r²SCAN gives monoclinic Al3ZnMg in P2_1/m an average QTAIM charge of Mg of 1.55 e, an average QTAIM charge of Zn of -1.70 e and an average QTAIM charge of Al of 0.05 e. r²SCAN+U+rVV10 gives AgVBr4 in C2/c an average QTAIM charge of Ag of 0.55 e, an average QTAIM charge of V of 1.61 e and an average QTAIM charge of Br of -0.54 e. r²SCAN predicts that monoclinic Zn3Mn4Nb2C3 in C2/c has an average QTAIM charge of Nb of 1.39 e, an average QTAIM charge of Mn of 0.74 e, an average QTAIM charge of Zn of -0.37 e and an average QTAIM charge of C of -1.54 e. r²SCAN+U+rVV10 gives trigonal Mn2SrCsBr8 in P-3 an average QTAIM charge of Cs of 0.87 e, an average QTAIM charge of Sr of 1.59 e, an average QTAIM charge of Mn of 1.32 e and an average QTAIM charge of Br of -0.64 e.